Computed values

monoclinic Ti4ScN6 (space group No. 12)
functional: DFT (r2SCAN)
G-modulus: 165 GPa
E-modulus: 398 GPa

monoclinic InPd2As (space group No. 14)
functional: DFT (r2SCAN)
G-modulus: 36 GPa
E-modulus: 98 GPa

monoclinic SnS2O6F2 (space group No. 14)
functional: r²SCAN+rVV10
G-modulus: 11 GPa
E-modulus: 29 GPa

Au2SnF8 (space group P-1)
functional: r²SCAN+rVV10
G-modulus: 15 GPa
E-modulus: 39 GPa

orthorhombic BeY2CaO5 (space group No. 33)
functional: DFT (r2SCAN)
G-modulus: 88 GPa
E-modulus: 223 GPa

tetragonal TaNa2RbO4 (space group No. 121)
functional: DFT (r2SCAN)
G-modulus: 20 GPa
E-modulus: 52 GPa

Ti5BSb3 (space group P63/mcm)
functional: DFT (r2SCAN)
G-modulus: 84 GPa
E-modulus: 207 GPa

C15 Ni2Sc
functional: DFT (r2SCAN)
G-modulus: 68 GPa
E-modulus: 178 GPa